Simulation summary

1. (OH + H)/Si(100)-(2×1) (one pair per dimer, all OH on one side of the row), surface Si atom (bonded to 4 Si; 2.8 Å below the surface's top heavy atom; one of 8 alike): PBEsol ΔSCF on r²SCAN+rVV10 geometries Si 2p3/2 ionization potential (IP, relative to vacuum, aligned to one experimental line) 103.64 eV, silicon 2p3/2 core-electron binding energy shift (ΔCEBE) from the same level in the substrate -0.07 eV
2. Si-terminated bare CoSi2(111) surface (outermost trilayer Si-Co-Si), surface Si atom (bonded to 3 Co and 2 Si, and to Cl and Hf of the adsorbate; level with the adsorbate-free surface's top heavy atom; one of 2 alike) beside intact adsorbed HfCl4, at a coverage of 0.91/nm²: PBEsol ΔSCF on r²SCAN+rVV10 geometries (remark: its lab check passed, but had no case like this; at best metastable, as a reacted form is lower) Fermi-referenced Si 2p3/2 XPS binding energy calibrated to a single measured peak 99.60 eV, silicon 2p3/2 core-electron binding energy shift (ΔCEBE) from the same level in the substrate 0.03 eV